* Ru(0001)-p(2×2)-O (θ = 1/4, hcp sites), F atom (bonded to Ru of the surface; one of 3 alike) of reacted ClF3 (split into Cl (on Ru) and 3 × F (on Ru)), surface concentration Γ = 0.99 nm⁻²: r2SCAN ΔSCF on r2SCAN+rVV10 geometries (remark: its lab check passed, but had no case like this; other products may be lower) F 1s core-level binding energy (CLBE, Fermi-level reference, aligned to one measured peak) 681.97 eV